First-principles data

Calculations on lanthanum tantalate (C2/c) with r2SCAN meta-GGA yield a highest polar longitudinal frequency of 820 cm-1.
With r2SCAN+U, we obtain for ScCrTeO6 (P-31c) a rms displacement at 298 K (O, c) of 0.072 Å and a rms displacement at 298 K (O, perpendicular to c) of 0.068 Å.
Calculations on SrFe3(PO4)3 (Imma) with r2SCAN+U yield a rms displacement at 298 K (Sr, a) of 0.096 Å, a rms displacement at 298 K (Sr, b) of 0.105 Å, a rms displacement at 298 K (Sr, c) of 0.075 Å, a rms displacement at 298 K (Fe, a) of 0.071 Å, a rms displacement at 298 K (Fe, b) of 0.072 Å and a rms displacement at 298 K (Fe, c) of 0.079 Å.
With r2SCAN meta-GGA, we obtain for Ag2CdSiSe2S2 (Fmm2) a largest Pockels coefficient of 3.17 pm/V, a largest n3r of 50.8 pm/V and a largest n3r over the permittivity along the field of 5.33 pm/V.
Calculations on VSbSe3 (Pnma) (for T = 600 K) with r2SCAN+rVV10 yield a frequency below which heat is carried (50%) of 36 cm-1 and a frequency below which heat is carried (90%) of 104 cm-1.
Calculations on BaNiAtO6 (C2) with r2SCAN+U yield a mean phonon frequency (Ba) of 92 cm-1, a mean phonon frequency (Ni) of 288 cm-1, a mean phonon frequency (At) of 179 cm-1 and a mean phonon frequency (O) of 412 cm-1.
Calculations on Y2CoGeO6 (P21/c) with r2SCAN+U yield a highest phonon frequency of 682 cm-1, a mean phonon frequency of 349 cm-1, a Debye temperature of the mean phonon frequency of 670 K, a widest phonon gap of 19 cm-1, a zero point energy of 64.9 meV/atom and an isochoric specific heat at 298 K of 0.477 J/(g K).
Calculations on La4Bi2O9 (P1) with r2SCAN meta-GGA (remark: signs depend on the cell's orientation) yield a piezoelectric stress coefficient (e11) of -0.84 C/m², a piezoelectric stress coefficient (e12) of -0.81 C/m², a piezoelectric stress coefficient (e13) of -0.52 C/m², a piezoelectric stress coefficient (e14) of 0.60 C/m², a piezoelectric stress coefficient (e15) of -0.09 C/m² and a piezoelectric stress coefficient (e16) of 0.03 C/m².
Calculations on Cu2AlCrO4 (P-3m1) with r2SCAN+U (remark: without LO-TO splitting) yield a highest zone-center phonon frequency of 786 cm-1.
With r2SCAN meta-GGA, we obtain for Bi12SiO20 (I23) an energy above hull of 16 meV/atom, a cohesive energy of 4.15 eV/atom, a density of 8.68 g/cm³ and a formation energy with spin-orbit coupling of -1.298 eV/atom. Measurements on it find a density of 9.21 g/cm³ (cubic, single crystal).
With r2SCAN + SOC, we obtain for electrons in lanthanum orthoantimonate (P2_1/c) a Seebeck coefficient at 600 K (doping 1e+18 per cm³) of -507 μV/K, a Seebeck coefficient at 600 K (doping 1e+19 per cm³) of -312 μV/K and a Seebeck coefficient at 600 K (doping 1e+20 per cm³) of -135 μV/K.
Calculations on 6H-CaAlSi (P63/mmc) with r2SCAN meta-GGA yield a rms displacement along one axis at 0 K (Ca) of 0.054 Å, a rms displacement along one axis at 0 K (Al) of 0.063 Å and a rms displacement along one axis at 0 K (Si) of 0.056 Å.
Calculations on electrons in ullmannite-type BiIrTe with HSE06 + SOC yield a Seebeck coefficient at 900 K (doping 1e+18 per cm³) of -111 μV/K, a Seebeck coefficient at 900 K (doping 1e+19 per cm³) of -526 μV/K, a Seebeck coefficient at 900 K (doping 1e+20 per cm³) of -359 μV/K and a Seebeck coefficient at 900 K (doping 1e+21 per cm³) of -174 μV/K.
With r2SCAN meta-GGA, we obtain for BiAl2SbO8 (Cmmm) (remark: without LO-TO splitting) a highest zone-center phonon frequency of 778 cm-1.
Calculations on NiGa2Te4 (P1) (at 600 K) with r2SCAN+rVV10 yield a lattice thermal conductivity of 1.3 W/(m K), an isotopically pure lattice thermal conductivity of 1.3 W/(m K), a lattice thermal conductivity in 100 nm grains of 1.0 W/(m K), a lattice thermal diffusivity of 0.88 mm²/s, an isochoric heat capacity of 1.43 MJ/(m³ K) and a heat capacity weighted anharmonic linewidth percent of frequency of 3.1.
Calculations on RbEu2Br5 (I4/mcm) with r2SCAN+rVV10 yield a highest phonon frequency of 158 cm-1, a highest longitudinal phonon frequency at gamma of 153 cm-1, a mean phonon frequency of 90 cm-1, a Debye temperature of the mean phonon frequency of 172 K, a widest phonon gap of 0 cm-1 and a zero point energy of 16.7 meV/atom.
Calculations on Sr2YVO6 (C2/m) with r2SCAN meta-GGA (remark: has imaginary modes) yield a most imaginary phonon frequency of -57 cm-1 and a highest phonon frequency of 790 cm-1.
Calculations on pyrochlore gadolinium stannate with r2SCAN meta-GGA yield a rms displacement along one axis at 298 K (Gd) of 0.073 Å, a rms displacement along one axis at 298 K (Sn) of 0.052 Å and a rms displacement along one axis at 298 K (O) of 0.075 Å.
With r2SCAN meta-GGA, we obtain for MnCr2Se4 (Fd-3m) (remark: without LO-TO splitting) a highest zone-center phonon frequency of 288 cm-1.
Calculations on β-ZrSi (Cmcm) with r2SCAN meta-GGA yield a theoretical band gap of 0.00 eV. Measurements on ZrSi (B27, Pnma) find a band gap of 0 eV (metallic, no gap).
Calculations on electrons in Si2Te3S (Cm) with r2SCAN + SOC (remark: The undoped crystal's own electrons and holes change the coefficient by 10 μV/K or more up to 10¹⁸ per cm³ at 900 K, and the second set's often at heavier doping and lower temperature too. Those values hang on the gap, and on giving electrons and holes the same relaxation time. r2SCAN usually makes a gap too narrow. HSE06 gives these bands a gap of 1.38 eV) yield a Seebeck coefficient at 600 K (doping 1e+18 per cm³) of -511 μV/K, a Seebeck coefficient at 600 K (doping 1e+19 per cm³) of -315 μV/K, a Seebeck coefficient at 600 K (doping 1e+20 per cm³) of -139 μV/K and a Seebeck coefficient at 600 K (doping 1e+21 per cm³) of -47 μV/K.
With r2SCAN+rVV10, we obtain for antiperovskite potassium auride oxide a mean on site force constant (K) of 34 N/m, a mean on site force constant (Au) of 15 N/m and a mean on site force constant (O) of 69 N/m.
With r2SCAN+U, we obtain for Ba10MnRu4O20 (I4/mmm) (remark: may be too low, without LO-TO splitting) a highest phonon frequency of 621 cm-1.
With HSE06 hybrid DFT, we obtain for Sb2SeS2 (C2/m) an electronic permittivity of 10.0, a refractive index of 3.17, a birefringence of 1.179, a reflectance below the gap of 0.270 and an electronic polarisability of 23.8 Å³ per formula unit.